{"formula": "NiAs-type BiRh", "sg": "P6_3/mmc, no. 194", "xc": "DFT (r2SCAN)", "formation energy [eV/atom]": -0.19}